crystal & space group & case & functional & remark & result \\
\hline
NbN (niobium nitride) & Fm-3m & in shear on (111) along [11-2], other stresses relaxed & r2SCAN & in r2SCAN the structure is unstable, or nearly so, even before it's strained & volumetric strain at a shear strain of 1.4% 0.0 %; volumetric strain at a shear strain of 3.5% 0.0 %; volumetric strain at a shear strain of 7% 0.2 %; volumetric strain at a shear strain of 8.8% 0.3 %; volumetric strain at a shear strain of 9.4% 0.3 %; volumetric strain at a shear strain of 10.5% 0.4 % \\
InGaZnO$_{4}$ in a low-density amorphous state at 5.53 g/cm³ & - & In atom (with a share of the trapped electrons; neighbours O at 2.09, 2.23, 2.31 and 2.42 Å; nearest metal Zn at 2.79 Å; 1.69 Å from the defect) at an O vacancy holding one H (charge -1; as H on metal; the missing O was bonded to 2 In and 1 Zn; nearest metals Zn at 1.7 Å, In at 1.7 Å, In at 2.3 Å, Zn at 3.2 Å and In at 3.3 Å) & r2SCAN & a learned potential made the glass; metals trap two of the electrons, and in HSE06 such forms are almost never as stable as charge +1 & sphere-projected s population difference for the same atom (defective minus defect-free) 0.16 \\
H-terminated GaN(0001)-(2×2) with N adatoms & - & reaction B(C2H5)3(g) + H* → B(C2H5)2* + C2H6(g) (exchange with a surface group; the molecule's C atom bonds to the surface group's H atom, and the rest of the molecule stays on the surface) at a surface N adatom, 1.05 nm² cell & r²SCAN+rVV10 & not checked against measurements; a higher saddle may lie on the way & E$_{a}$ (relative to an intermediate) 1.60 eV; transition state energy with respect to the isolated reactants -0.70 eV; backward barrier from an intermediate 1.78 eV \\
aqueous-phase rupture of the Si–O linkage by the OH⁻ ion in a silylated oxide or low-permittivity film modeled as the cluster SiF$_{3}$-OSi(CH$_{3}$)$_{3}$ & - & 3 further explicit waters, etchant at 1 mol/L, associative path & ωB97M-V/SMD//B3LYP-D4 & this method missed its lab check & Gibbs energy ΔG of the post-reactive complex relative to the reactants at infinite separation (25 °C) -55.6 kJ/mol \\
bixbyite indium(III) oxide & Ia-3 & (F$_\text{O}$–N$_\text{O}$) defect complex, charge +1, spin 1/2, about C1 symmetry, nucleus: In with 5 O at 2.13 to 2.26 Å and 1 N at 2.20 Å, 2.2 Å from the atom with the most spin & HSE06 & - & ¹¹⁵In nuclear quadrupole coupling constant -86.9 MHz; electric field gradient asymmetry parameter 0.46; ∫(ρ↑ − ρ↓) dV over the atom's Voronoi cell -0.006 electrons; net s-electron spin within the atom's projector augmented-wave sphere -0.006 electrons; p-orbital spin population in the atom's PAW sphere -0.006 electrons; integrated d spin density inside the atomic PAW sphere 0.001 electrons \\
reaction MoCl$_{5}$* + Al* → MoCl$_{4}$* + AlCl* on the Mo(321) surface & - & - & r²SCAN+rVV10//rev-vdW-DF2 & this method puts whole depositions too far uphill & ΔE of reaction with adsorbates at infinite separation -0.77 eV \\
gas-phase dissociation BMe2Et → BMe2 + C2H5 & - & - & r²SCAN-D4//ωB97X-D3(BJ) & not checked against measurements & energy required to break the bond at T = 0 K 3.88 eV \\
amorphous oxide with a metal composition of In:Ga:Zn = 10:1:1 & - & O atom (bonded to 3 In and 1 Zn; 3.42 Å from the defect) at an O vacancy (charge +2; the missing O was bonded to 3 In; nearest metals In at 2.4 Å, In at 2.6 Å, In at 2.9 Å, In at 2.9 Å and Zn at 3.2 Å) & r2SCAN & such values missed their lab check; a learned potential made the glass & ¹⁷O C_Q -2.28 MHz; quadrupolar asymmetry parameter η$_{Q}$ 0.85 \\
β-silicon nitride & - & nitrogen vacancies, 6h N site, charge +1, no free-carrier scattering, 1e20 defects/cm³ & PBEsol (partly with r²SCAN force constants) + T-matrix and Boltzmann transport & the same calculation in r2SCAN missed its lab check on dopants that give free carriers; the defect's scattering is probably a little low; this method makes the pure crystal's conductivity far too high; a lower structure may have been missed; this charge state may not be the stable one & mean defect-induced phonon scattering rate at 2 THz 1.8 ns⁻¹; mean defect-induced phonon scattering rate at 3 THz 59 ns⁻¹; mean defect-induced phonon scattering rate at 4 THz 100 ns⁻¹; mean defect-induced phonon scattering rate at 6 THz 100 ns⁻¹; mean defect-induced phonon scattering rate at 8 THz 100 ns⁻¹; mean defect-induced phonon scattering rate at 12 THz 110 ns⁻¹ \\
isolated Ir atom on defective free-standing ML InSe (one V_Se, upper face) & - & - & RPBE on r²SCAN+rVV10 geometries & not checked against measurements; a trap on the path costs more to leave; from below, a trap on the path costs more to leave & through-layer migration barrier for an atom landing on the upper face, relative to its landing site 1.12 eV; through-sheet diffusion barrier from below, starting at the landing site 0.65 eV \\
wurtzite GaN doped with Zn on 12.5% of cation sites and charge-compensated by vacancies on 4.17% of the N sites & - & stress-free, one quasi-random Ga42Zn6N46 cell, single domain & LDA & not checked against measurements & piezoelectric coefficient e$_{33}$ 0.81 C/m2; piezoelectric coefficient e$_{31}$ -0.47 C/m2; piezoelectric coefficient e$_{15}$ -0.32 C/m2; e31,f -0.69 C/m2 \\
α-aluminum oxide & - & (Ge$_\text{Al}$–O$_\text{i}$) defect complex, charge -1, atom: Al with 7 O at 1.85 to 2.20 Å, 2.1 Å from the defect & r2SCAN & - & Al Bader charge q (ground state) 2.53 e; Bader charge difference Δq of Al (defective minus pristine crystal) 0.01 e \\